With DFT-r2SCAN, we obtain for orthorhombic scandium molybdenum carbide Sc2MoC3 (Pbam, No. 55) an average Bader charge of Sc of 1.67 e, an average Bader charge of Mo of 1.14 e and an average Bader charge of C of -1.49 e.
With r2SCAN + spin-orbit coupling, we obtain for Pb2Te2O7 (Cm) a VB spin splitting of 3 meV and a spin-splitting energy ΔE (CB) of 140 meV.
With DFT-r2SCAN, we obtain for scheelite GdNbO4 a Gd 5d orbital occupancy per atom of 1.1, an occupied Gd 5d band centre relative to the VBM of -2.80 eV, a Gd 4f orbital occupancy per atom of 7.1, an occupied Gd 4f band centre relative to the VBM of -2.01 eV, a Nb 4d orbital occupancy per atom of 2.6 and an occupied Nb 4d band centre relative to the VBM of -3.28 eV.
Calculations on rhombohedral intermetallic Ni3Cu (R-3m, No. 166) with DFT-r2SCAN yield a shear modulus of 91.9 GPa, an elastic modulus (E) of 240 GPa, a transverse contraction ratio of 0.30, a ρ of 9.28 g/cm3, a bulk modulus of elasticity of 204 GPa and a universal anisotropy factor AU of 1.0.